{"formula": "Ga₂Rh₄Mg₅", "sg": "P1̄, No. 2", "xc": "PET-OMat-S (machine-learned potential)", "bulk elastic modulus [GPa]": 98}
{"formula": "TiHfSi₄", "sg": "F222, No. 22", "xc": "GGA-PBEsol", "bulk elastic modulus [GPa]": 150}
{"formula": "PtCoFeMn", "sg": "P4mm, No. 99", "xc": "PET-OMat-S (machine-learned potential)", "bulk elastic modulus [GPa]": 156}
{"formula": "Ga₂Y₅Ge₂", "sg": "Cm, No. 8", "xc": "MACE-MPA-0 (machine-learned potential)", "bulk elastic modulus [GPa]": 64}
{"formula": "face-centered cubic La", "xc": "GGA-PBEsol", "bulk elastic modulus [GPa]": 28, "measured": "bulk modulus = 24.8 GPa (fcc)"}
{"formula": "Sc6Te4S", "sg": "C2/m", "xc": "r²SCAN", "bulk elastic modulus [GPa]": 58}
{"formula": "AuCu₇", "sg": "P6̄m2, No. 187", "xc": "PET-MAD-S 1.6 (machine-learned potential)", "bulk elastic modulus [GPa]": 136}
{"formula": "InNi₂La", "sg": "R3̄m, No. 166", "xc": "SevenNet-0 (machine-learned potential)", "bulk elastic modulus [GPa]": 69}
{"formula": "Sc₁₀BC", "sg": "C2/m, No. 12", "xc": "PET-MAD-S 1.6 (machine-learned potential)", "bulk elastic modulus [GPa]": 56}
{"formula": "Zn₄Ag₃Rh", "sg": "P4/mmm, No. 123", "xc": "GGA-PBEsol", "bulk elastic modulus [GPa]": 130}
{"formula": "Rh5Pt3", "sg": "P4/mmm", "xc": "PET-OMAD-S (machine-learned potential)", "bulk elastic modulus [GPa]": 290}
{"formula": "TiHfAsP", "sg": "P3̄m1, No. 164", "xc": "PET-MAD-S 1.6 (machine-learned potential)", "bulk elastic modulus [GPa]": 129}